DFT results

Compound	System	Theory	Remark	Result
CHCC* on Al-terminated θ-CuAl2(001)	-	rev-vdW-DF2	the surface itself rearranges	q_Bader(ads) -2.35 e; ΔΦ upon adsorption (1 adsorbate per 1.46 nm²) 0.05 eV; maximum harmonic vibrational wavenumber of the adsorbate 3004 1/cm
COH adsorbed on Ru(0001)	-	rev-vdW-DF2	-	q_Bader(ads) -0.39 e; ΔΦ upon adsorption (1 adsorbate per 1.02 nm²) -0.25 eV; maximum harmonic vibrational wavenumber of the adsorbate 3542 1/cm
SiMe2Cl2 adsorbed on Si(100)-(2×1), with one OH and one H on each dimer, and every OH on the same side of the row	coverage 0.85 per nm², intact	r2SCAN+rVV10	-	total Bader charge summed over the adsorbate atoms, net of nuclear charge 0.02 e; change in vacuum level on adsorption 0.21 eV
CH3CHCH3 adsorbed on W(110)	-	rev-vdW-DF2	-	q_Bader(ads) -0.46 e; ΔΦ upon adsorption (1 adsorbate per 1.14 nm²) -0.55 eV; maximum harmonic vibrational wavenumber of the adsorbate 3012 1/cm
atomic O adsorbed on Mo(110) precovered with 7.1 N per nm²	1.12 nm² cell	rev-vdW-DF2	the layer rearranges into a higher form than its reference, and a lower one may exist	q_Bader(ads) -1.04 e; adsorption-induced work function shift Δφ 0.06 eV; maximum harmonic vibrational wavenumber of the adsorbate 527 1/cm
Ti(CH3CH(CH3)O)(NH3) adsorbed on N/Ti-terminated TiN(100)	-	rev-vdW-DF2	-	q_Bader(ads) 0.37 e; ΔΦ upon adsorption (1 adsorbate per 1.07 nm²) -0.88 eV; maximum harmonic vibrational wavenumber of the adsorbate 3358 1/cm
CN on the Al/Ir-terminated (110) surface of IrAl	-	rev-vdW-DF2	-	q_Bader(ads) -0.83 e; ΔΦ upon adsorption (1 adsorbate per 1.02 nm²) 0.31 eV; maximum harmonic vibrational wavenumber of the adsorbate 1909 1/cm
F2 adsorbed on fluorinated α-Al2O3(0001), with 15.3 bridging F per nm²	coverage 0.73 per nm², intact	r2SCAN+rVV10	-	total Bader charge summed over the adsorbate atoms, net of nuclear charge 0.00 e; change in vacuum level on adsorption 0.00 eV
WCl6 adsorbed on bare Co(0001)	coverage 1.19 per nm², intact	r2SCAN+rVV10	partly dissociated, with a bond stretched by over 18%; at best metastable, as a reacted form is lower in r2SCAN+rVV10	total Bader charge summed over the adsorbate atoms, net of nuclear charge -1.26 e; ΔWF on adsorption 0.31 eV; absolute value of the Hirshfeld magnetic moment on the adsorbate 1.70 Bohr magnetons
IrF adsorbed on Ir(211) precovered with 11.0 O per nm²	1.09 nm² cell	rev-vdW-DF2	the layer rearranges into a higher form than its reference, and a lower one may exist; the search may have missed a lower arrangement of the layer	q_Bader(ads) 0.01 e; adsorption-induced work function shift Δφ 0.58 eV; maximum harmonic vibrational wavenumber of the adsorbate 617 1/cm
BHOC(CF3)(CHC(CF3)(O)) adsorbed on the Rh(111) surface	-	rev-vdW-DF2	-	q_Bader(ads) -0.59 e; ΔΦ upon adsorption (1 adsorbate per 1.57 nm²) 0.22 eV; maximum harmonic vibrational wavenumber of the adsorbate 3063 1/cm
atomic O adsorbed on bare α-quartz SiO2(0001), closed by siloxane bridges	coverage 0.70 per nm²	r2SCAN+rVV10	-	total Bader charge summed over the adsorbate atoms, net of nuclear charge -0.03 e; change in vacuum level on adsorption 0.04 eV; absolute value of the Hirshfeld magnetic moment on the adsorbate 1.95 Bohr magnetons
CH3C(CH)OH adsorbed on Co/Si-terminated CoSi2(110)	-	rev-vdW-DF2	-	q_Bader(ads) -0.59 e; ΔΦ upon adsorption (1 adsorbate per 1.21 nm²) -0.54 eV; maximum harmonic vibrational wavenumber of the adsorbate 3223 1/cm
SiN(CH3)2 on the Si/Ti-terminated (0001) surface of Ti5Si3	-	rev-vdW-DF2	the program warned about an electronic state	q_Bader(ads) -0.64 e; ΔΦ upon adsorption (1 adsorbate per 1.44 nm²) -0.41 eV; maximum harmonic vibrational wavenumber of the adsorbate 3027 1/cm
Ru(CH3)Cl(CO)3 adsorbed on the Al-terminated RuAl(100) surface	-	rev-vdW-DF2	some starts fell apart, so it may be short-lived	q_Bader(ads) -1.81 e; ΔΦ upon adsorption (1 adsorbate per 1.07 nm²) 0.89 eV; maximum harmonic vibrational wavenumber of the adsorbate 3016 1/cm
SiH3N(CH3)2 adsorbate on the NiSi(111) slab with mixed Ni–Si termination and a pre-existing adlayer of 1.7 CH2CHCH2 units per nm²	1.16 nm² cell	rev-vdW-DF2	an adsorbed state may be short-lived	q_Bader(ads) -0.30 e; adsorption-induced work function shift Δφ -0.40 eV; maximum harmonic vibrational wavenumber of the adsorbate 3026 1/cm
RuO4 adsorbed on a β-Si3N4(0001) surface terminated with 6.0 NH2 nm⁻² and 6.0 NH nm⁻²	coverage 0.67 per nm², intact	r2SCAN+rVV10	the gap nearly closes, so it's sensitive to the cell and method	total Bader charge summed over the adsorbate atoms, net of nuclear charge -0.31 e; change in vacuum level on adsorption 0.79 eV
Rh(cyclo[CCHCHCHCH])(CO)2 adsorbed on Si-terminated MnP-type RhSi(011) (axes b < a < c)	-	rev-vdW-DF2	-	q_Bader(ads) -1.45 e; ΔΦ upon adsorption (1 adsorbate per 1.58 nm²) 0.08 eV; maximum harmonic vibrational wavenumber of the adsorbate 3118 1/cm
Ru(PF3)3 adsorbed on Ru/Si-terminated CsCl-type RuSi(110)	-	rev-vdW-DF2	-	q_Bader(ads) -0.44 e; ΔΦ upon adsorption (1 adsorbate per 1.7 nm²) 0.30 eV; maximum harmonic vibrational wavenumber of the adsorbate 858 1/cm
CH3O adsorbed on Si-terminated HfSi(210) (axes b < c < a)	-	rev-vdW-DF2	-	q_Bader(ads) -0.57 e; ΔΦ upon adsorption (1 adsorbate per 1.07 nm²) -0.22 eV; maximum harmonic vibrational wavenumber of the adsorbate 2964 1/cm
SiI3 adsorbed on Si-terminated Mo3Si(110)	-	rev-vdW-DF2	-	q_Bader(ads) -0.35 e; ΔΦ upon adsorption (1 adsorbate per 1.35 nm²) 0.13 eV; maximum harmonic vibrational wavenumber of the adsorbate 366 1/cm
Al(acac)Cl adsorbed on Al/Co-terminated CoAl(110)	acac: acetylacetonate	rev-vdW-DF2	the program warned about an electronic state	q_Bader(ads) -0.81 e; ΔΦ upon adsorption (1 adsorbate per 0.91 nm²) -0.05 eV; maximum harmonic vibrational wavenumber of the adsorbate 3023 1/cm
NH3 on an initially clean (110) surface of NiAl	coverage 1.08 per nm², intact	r2SCAN+rVV10	-	total Bader charge summed over the adsorbate atoms, net of nuclear charge -0.04 e; ΔWF on adsorption -1.09 eV
NH on am-HfO2 with a surface OH concentration of 6.7×10¹⁴ cm⁻²	coverage 0.84 per nm², intact	r2SCAN+rVV10	one small patch, and a learned potential made the glass; a bond of the surface opens	total Bader charge summed over the adsorbate atoms, net of nuclear charge -0.42 e; change in vacuum level on adsorption -0.03 eV; absolute value of the Hirshfeld magnetic moment on the adsorbate 0.00 Bohr magnetons
CF2 on an initially clean (110) surface of InP	coverage 0.68 per nm², intact	r2SCAN+rVV10	a bond of the surface opens	total Bader charge summed over the adsorbate atoms, net of nuclear charge -0.97 e; change in vacuum level on adsorption 0.26 eV
cyclo-[C(CH2CH3)CH2CH2CHCH] on Si-terminated NiSi2(111)	-	rev-vdW-DF2	-	q_Bader(ads) -0.55 e; ΔΦ upon adsorption (1 adsorbate per 1.15 nm²) -0.44 eV; maximum harmonic vibrational wavenumber of the adsorbate 3086 1/cm
AlMe3 adsorbed on bare anatase TiO2(101)	coverage 0.86 per nm², intact	r2SCAN+rVV10	-	total Bader charge summed over the adsorbate atoms, net of nuclear charge 0.24 e; change in vacuum level on adsorption 0.16 eV
cyclo[C(CH2CH3)CH2CH2CH2CH2] adsorbed on Ni(111)	-	rev-vdW-DF2	some starts fell apart, so it may be short-lived	q_Bader(ads) -0.09 e; ΔΦ upon adsorption (1 adsorbate per 0.85 nm²) -1.05 eV; maximum harmonic vibrational wavenumber of the adsorbate 3013 1/cm
atomic N adsorbed on diamond(100)-(2×1), with one H on each dimer atom	coverage 0.99 per nm²	r2SCAN+rVV10	at best metastable, as a reacted form is lower in r2SCAN+rVV10	total Bader charge summed over the adsorbate atoms, net of nuclear charge -0.03 e; change in vacuum level on adsorption 0.06 eV; absolute value of the Hirshfeld magnetic moment on the adsorbate 2.89 Bohr magnetons
Si(OEt)4 adsorbed on fluorinated monoclinic ZrO2(-111), with 18.0 F per nm²	coverage 0.75 per nm², intact	r2SCAN+rVV10	the surface is metastable, as it has a lower form; a bond of the surface opens	total Bader charge summed over the adsorbate atoms, net of nuclear charge 0.21 e; change in vacuum level on adsorption -1.70 eV